Computed values

The (010) surface of UCdO4 (Cmmm) (3.5 Å film) was studied in SOGGA (remark: doubtful: it includes the strain energy of another functional's geometry), where its surface formation energy equals 0.35 J/m2.

A (100)-oriented surface of Pt-Pb compound PtPb2 (I4/mcm) (film thickness 7.0 Å) was studied in rev-vdW-DF2 (remark: doubtful: it includes the strain energy of another functional's geometry), where its surface formation energy equals 0.54 J/m2.

A (010)-oriented surface of lanthanum platinum germanide (La3Pt4Ge2) (C2/m) (film thickness 6.5 Å) was studied in HSE06 (remark: doubtful: it includes the strain energy of another functional's geometry), where its surface formation energy equals 1.23 J/m2.

A (11-20)-oriented surface of LaZrSbO6 (P312) (film thickness 10.8 Å) was studied in r2SCAN+D3(BJ)-ATM, where its surface formation energy equals 1.41 J/m2.

Within r2SCAN+rVV10, a (010)-oriented surface of calcium zinc arsenide (CaZnAs) (C2/m) (film thickness 4.2 Å) is found to have a surface formation energy of 0.84 J/m2.

A (010)-oriented surface of gold gallium sulfide (AuGaS2) (Cc) (film thickness 12.6 Å) was studied in PBEsol, where its surface formation energy equals 0.35 J/m2.

A (11-20)-oriented surface of HfZrCS (R3m) (film thickness 10.1 Å) was studied in PBEsol, where its surface formation energy equals 2.60 J/m2.

Within HSEsol, the (101) surface of IrPtSn4 (P4/mmm) (14.8 Å film) (remark: doubtful: it includes the strain energy of another functional's geometry) is found to have a surface formation energy of 0.88 J/m2.

The (10-10) surface of PtNi5 (P-3m1) (4.4 Å film) was studied in PBEsol, where its surface formation energy equals 2.39 J/m2.

The (110) surface of TaB2 (I41/amd) (11.2 Å film) was studied in r2SCAN+D3(BJ)+SOC (remark: doubtful: it includes the strain energy of another functional's geometry), where its surface formation energy equals 2.27 J/m2.

A (110)-oriented surface of LiPF6 (Fm-3m) (film thickness 12.9 Å) was studied in PBEsol, where its surface formation energy equals 0.18 J/m2.

Within HSE06, a (10-10)-oriented surface of Mg-Y-Ir-Pt compound Mg3Y3IrPt2 (P-62m) (film thickness 12.6 Å) (remark: doubtful: it includes the strain energy of another functional's geometry) is found to have a surface formation energy of 1.19 J/m2.

The (001) surface of LaBrI2 (P21/m) (15.0 Å film) was studied in SOGGA (remark: doubtful: it includes the strain energy of another functional's geometry), where its surface formation energy equals 0.08 J/m2.

A (110)-oriented surface of W-Pd-Au compound WPd4Au (Pmmm) (film thickness 9.1 Å) was studied in HSE12 (remark: doubtful: it includes the strain energy of another functional's geometry), where its surface formation energy equals 1.44 J/m2.

Within r2SCAN, a (010)-oriented surface of silver cadmium indium selenide (AgCdInSe3) (Cm) (film thickness 8.5 Å) is found to have a surface formation energy of 0.32 J/m2.

Within HSE06, a (101)-oriented surface of Hf-Zn compound Hf3Zn2 (P4/mmm) (film thickness 9.5 Å) (remark: doubtful: it includes the strain energy of another functional's geometry) is found to have a surface formation energy of 1.96 J/m2.

Within MACE-MPA-0 (machine-learned potential), the (010) surface of Ag2TlAsS4 (I222) (13.6 Å film) is found to have a surface formation energy of 0.10 J/m2.

Within MS1, a (101)-oriented surface of rubidium osmium oxide (Rb2OsO4) (I-42m) (film thickness 5.1 Å) (remark: doubtful: it includes the strain energy of another functional's geometry) is found to have a surface formation energy of 0.12 J/m2.

A (100)-oriented surface of lanthanum hafnium arsenide (La4HfAs5) (I4) (film thickness 9.4 Å) was studied in HISS (remark: doubtful: it includes the strain energy of another functional's geometry), where its surface formation energy equals 0.96 J/m2.

A (001)-oriented surface of scandium vanadium oxide (ScVO3) (Pnma) (film thickness 10.0 Å) was studied in r2SCAN+rVV10, where its surface formation energy equals 2.00 J/m2.

A (100)-oriented surface of titanium cobalt germanide (TiCoGe) (Pnma) (film thickness 9.2 Å) was studied in PBEsol, where its surface formation energy equals 2.39 J/m2.

Within r2SCAN, a (100)-oriented surface of ordered HgSe0.5Te0.5 (P-4m2) (film thickness 11.2 Å) is found to have a surface formation energy of 0.17 J/m2.

A (100)-oriented surface of nickel silicide (Ni2Si) (P4/nmm) (film thickness 5.1 Å) was studied in HSE03 (remark: doubtful: it includes the strain energy of another functional's geometry), where its surface formation energy equals 1.97 J/m2.

Within vdW-DF2, a (11-20)-oriented surface of Ni-Cu-Al compound Ni2CuAl4 (R3m) (film thickness 4.1 Å) (remark: doubtful: it includes the strain energy of another functional's geometry) is found to have a surface formation energy of 0.87 J/m2.